{"compound": "Lu2InSn3O6", "space_group": "C2/m", "system": "biaxial ε_∥ = -3%, (010) plane", "method": "r2SCAN", "a-axis length [Å]": 5.600, "b [Å]": 10.28, "unit-cell parameter c [Å]": 6.849, "density ρ [g/cm³]": 8.029, "average distance from each atom to its closest neighbor [Å]": 2.187, "shortest O–X distance (X in the first shell) [Å]": 2.147}
{"compound": "Ni2S", "space_group": "Cmcm", "system": "using the Ni2Se cell parameters", "method": "rVV10", "remark": "without LO-TO splitting", "highest Γ-point phonon frequency [cm⁻¹]": 334}
{"compound": "Au2SnSTe2", "space_group": "P3m1", "system": "using the In2SnSTe2 cell parameters", "method": "PBEsol", "remark": "doubtful: a control may not isolate what it is meant to, or may not be quite as described; without LO-TO splitting", "highest Γ-point phonon frequency [cm⁻¹]": 157}
{"compound": "HfMoS3Te", "space_group": "P3m1", "system": "+1.6% biaxial strain in the (0001) plane, other dimensions held", "method": "HSEsol", "calculated band gap E_g [eV]": 0.00}
{"compound": "Pd4Zn2InSn", "space_group": "P4/mmm", "method": "r2SCAN", "a-axis length [Å]": 4.490, "unit-cell parameter c [Å]": 6.284, "density ρ [g/cm³]": 10.35, "average distance from each atom to its closest neighbor [Å]": 2.735}
{"compound": "SnSe2", "space_group": "Pa-3", "method": "LDA", "remark": "doubtful", "electronic density of states near the Fermi level (within about 0.4 eV) [states/eV per atom]": 0.423}
{"compound": "Mo3NbN4", "space_group": "I4/mmm", "method": "r2SCAN", "electronic density of states near the Fermi level (within about 0.2 eV) [states/eV per atom]": 0.687}
{"compound": "Al7As4Sb3", "space_group": "R3m", "method": "r2SCAN", "E_f [eV per atom]": -0.43}
{"compound": "Li2GeSe2Te", "space_group": "Imm2", "system": "under biaxial strain of +3% in the (001) plane, other dimensions fixed", "method": "r2SCAN", "calculated E_g^dir [eV]": 1.296}
{"compound": "Zn2SnTe2Se2", "space_group": "P2", "system": "under 4 GPa", "method": "r2SCAN", "a-axis length [Å]": 5.728, "b [Å]": 5.642, "unit-cell parameter c [Å]": 5.754, "density ρ [g/cm³]": 5.919, "average distance from each atom to its closest neighbor [Å]": 2.496, "shortest Se–X distance (X in the first shell) [Å]": 2.436}
{"compound": "ScMnPb", "space_group": "P63/mmc", "method": "PBEsol+DMFT", "max. long-lived d moment (PM state) [Bohr magnetons]": 3.463, "maximum short-time (τ = 0) d-shell moment [Bohr magnetons]": 3.608}
{"compound": "CsLiTe", "space_group": "P4/nmm", "method": "TPSS", "average electron effective mass [mₑ]": 0.36}